Computed values

## NH2/NH-terminated β-Si3N4(0001) (6.0 NH2 nm⁻², 6.0 NH nm⁻²), band of the antisymmetric N-H stretch of weakly hydrogen-bonded NH2 bonded to Si (2 modes per cell) at the reacting site after the step N-H* + Si(nPr)Cl3 → N-Si(nPr)Cl2* + HCl, supercell cross-section 1.5 nm²
rev-vdW-DF2 results
remark: such values missed their lab check in r2SCAN+rVV10; the product may have lower forms
intensity-weighted band center in the harmonic approximation: 3493 1/cm

## gaseous GaFBr2, name: dibromofluorogallium
CCSD(T)//ωB97X-D3(BJ) results
vertical ionization potential: 11.34 eV

## sphalerite ZnSe, tungsten replacing zinc, μ_i = μ_i(pure element) for every species
r²SCAN with HSE06 band edges results
remark: not checked against measurements
formation energy with the Fermi level at midgap: 4.13 eV
defect charge state q (E_F at midgap): 2 e

## otherwise clean Si(001)-2×1 with one C atom substituted at the nearest equivalent top-layer site that is not bonded to the site, reaction Cl* + H* → HCl(g) (recombinative desorption) at the two atoms of one dimer (Si-Cl and Si-H), periodic surface cell, 2.36 nm²
rev-vdW-DF2//r²SCAN+rVV10 results
remark: r2SCAN+rVV10 missed its lab check on barriers; no saddle was found
activation energy E_a: 2.68 eV

## hydrogenated silicon nitride glass (SiN:H, H atomic fraction 20%) represented by Si44N62H26, reaction Si-N + CH3OH → Si-OCH3 + H-N of one molecule with one Si-N bond, for one representative 1.76 Å Si–N bond, attacked Si coordinated by 4 N, leaving N by 3 Si, at 120° and 122° to the breaking bond
r²SCAN on r²SCAN+rVV10 geometries results
remark: the same calculation in r2SCAN+rVV10 missed its lab check on reaction energies; the glass is a bond-switching model; the attacked bond doesn't fully break; includes a lasting rearrangement of the glass
net reaction energy E_rxn (reference: molecule in vacuum and empty glass matrix, negative values favorable): 2.78 eV

## bare W(110), dichlorodimethylsilane adsorbed, 1.13 nm² cell
r²SCAN+rVV10 results
nearest-neighbor distance from the molecule's Cl to surface W: 2.73 Å
net molecular charge in the adsorbed state (Bader partitioning): -0.06 e

## amorphous indium gallium zinc oxide with an atomic ratio of In:Ga:Zn = 1:4:1, Ga atom (bonded to 5 O; to 4 O without the defect; 3.17 Å from the defect) at an O vacancy holding two H (charge +2; as one H on metal and a hydroxyl; the missing O was bonded to 1 In and 2 Ga; nearest metals Ga at 1.6 Å, Ga at 2.0 Å, In at 2.6 Å, Ga at 3.2 Å and Ga at 3.3 Å)
HSE06 on r²SCAN geometries results
remark: such values missed their lab check; a learned potential made the glass
⁷¹Ga quadrupole coupling C_Q (eQV_zz/h): -21.3 MHz

## ZrO2:Dy (12.5 cat%) in the monoclinic P21/c phase with compensating V_O on 3.12% of sites, no applied stress, one SQS realization with cell contents Zr28Dy4O62
r2SCAN results
remark: not checked against measurements; a more distorted form of the stress-free polar phase is lower
total energy relative to the ferroelectric orthorhombic phase (Pca21): -40.8 meV per formula unit

## gaseous BiF3, name: bismuth trifluoride
CCSD(T)//ωB97X-D3(BJ) results
remark: not checked against measurements
vertical ionization potential: 12.70 eV
adiabatic ionization energy (AIE): 12.48 eV
VEA: 0.67 eV
adiabatic electron affinity EA_ad: 1.40 eV
vertical detachment energy of the anion: 3.29 eV

## interstitial O at the Σ3 (111)[1-10] symmetric tilt grain boundary in bcc Mo, one O atom per 0.17 nm² of boundary, pulled along its normal at 0 K with the lateral lattice held, 30-site bicrystal 4.5 Å across at its narrowest with boundaries 14 Å apart
PBEsol results
remark: not checked against measurements
change in ideal tensile strength relative to the clean grain boundary: -38.3 %

## gas-phase dissociative electron attachment e⁻ + CF2CFCF2 → CF2=C=CF2⁻ + F, parent molecule: pentafluoroallyl radical
PBE0-D3(BJ)//ωB97X-D3(BJ) results
remark: not checked against measurements
thermochemical onset at 0 K: 2.24 eV

## bare Mo(110) versus amorphous SiO2 with 4.1 OH per nm², initial uptake of tricarbonyl(cycloheptatriene)molybdenum after the inhibitor butylphosphonic acid (100 Pa; a full layer wherever it stays), precursor at 10 Pa
transition-state theory on rev-vdW-DF2//r²SCAN+rVV10 (no better than guessing on published processes) results
remark: this method missed its lab check on sticking probabilities; first steps on ideal surfaces, not a film's selectivity; one patch of a glass that a learned potential made; the slab has a lower form; this approach missed its lab check on selectivity; uptake on Mo(110) is rough; uptake on SiO2 is rough
base-10 logarithm of the uptake rate on Mo(110) relative to SiO2 at 150 °C: -52.3
base-10 logarithm of the uptake rate on Mo(110) relative to SiO2 at 250 °C: -43.1